compound, space group, system, observed, theory, result
AuICl2, R3m, element: Cl, -, r²SCAN+D4, principal component of the electric field gradient at the chlorine nucleus 28.03 10²¹ V/m²; field-gradient asymmetry (Vxx − Vyy)/Vzz at the Cl nucleus 0.32; ³⁵Cl nuclear quadrupole coupling constant 55.36 MHz; ν_NQR(³⁵Cl) 28.17 MHz
LiZr3P4, I4/mmm, -, -, PBEsol, cell volume per atom 17.8 A^3/atom
chalcopyrite silver selenogallate, I-42d, -, "density 5.84 g/cm³ (chalcopyrite, X-ray), cohesive energy 3.651 eV per atom (mass spectrometry)", r²SCAN+rVV10, density ρ 5.69 g/cm3; E_coh 3.42 eV atom⁻¹
InF3, R-3c, temperature: 300, -, r2SCAN, "fractional four-phonon contribution to the inverse lifetime of heat-carrying phonons at room temperature from Boltzmann transport theory at the r2SCAN level 16 %; MFP below which phonons contribute 50% of κ_lat at room temperature (r²SCAN, BTE) 14.4 nm"
YVGe3, P6_3/mmc, -, -, PBE, total magnetic moment per atom 0.00 Bohr magnetons per atom
AsOBr, P21, -, -, the Bethe-Salpeter equation (on r²SCAN's bands), BSE binding energy of the lowest singlet exciton 0.390 eV; energy of the first bright exciton relative to the lowest singlet exciton 0.000 meV; first bright exciton's total oscillator strength 2.63 per nm³; polarization-maximized oscillator strength of the lowest bright excitonic transition 7.9 per nm³; singlet–triplet exchange splitting of the lowest exciton 326.9 meV
Co2TeO6, P-31m, temperature: 300, -, "Boltzmann equation in PET-MAD, on a structure that the potential relaxed and DFT didn't", "Tr(κL)/3 at room temperature (BTE, ML interatomic potential) 32.17 W/m·K; lattice contribution to the thermal conductivity at room temperature, maximum over all directions (Boltzmann transport, machine-learnt potential) 32.47 W/m·K; Boltzmann-transport lattice thermal conductivity κl along the poorest-conducting direction at room temperature from a machine-learned force field 31.57 W/m·K; MLIP-based Boltzmann-transport lattice thermal conductivity anisotropy (highest/lowest direction) at room temperature 1.03; MLIP-BTE average κ_lat at room temperature with no isotope scattering 32.85 W/m·K; mean relative phonon linewidth at room temperature (BTE, machine-learning potential) 0.7 %"
cesium orthophosphate (Cs3PO4), I-42m, -, Cs3PO4 (Pnma): formation enthalpy -1909 kJ/mol (298 K), r2SCAN, formation energy per atom -2.27 eV atom⁻¹
ZnHfN2, P3m1, -, -, DD-r²SCANH with spin-orbit coupling, calculated E_gap 3.49 eV
C15 CuBe2, -, compare: mixture, -, PBEsol against the same mixture, ΔE vs. competing-phase mixture (PBEsol) -29 meV atom⁻¹
Al2VO4(PO4), P-4, -, -, r2SCAN, density ρ 2.14 g/cm3; energy above the lowest-energy combination of other phases 33 meV atom⁻¹; E_coh 5.99 eV atom⁻¹
RaPdH3, I4/mmm, -, -, HSE06, calculated smallest direct gap 1.11 eV; density ρ 7.58 g/cm3
LiSrBi2Br, I4/mmm, -, -, r²SCAN+rVV10, total magnetic moment per atom 0.00 Bohr magnetons per atom
ScTa3N6, R-3, -, -, r2SCAN, cell volume per atom 11.7 A^3/atom
gallium(III) fluoride (GaF3), R-3c, "gap: HSE06, wavelength: 589, thickness: 500", -, r2SCAN, calculated Kane energy EP of the lowest direct interband transition 0.00 eV
Mg2Pd5Pb, P4/mmm, -, -, r2SCAN, density ρ 10.06 g/cm3; energy above the lowest-energy combination of other phases 48 meV atom⁻¹; E_coh 3.85 eV atom⁻¹; DOS at the Fermi level 0.21 per eV per atom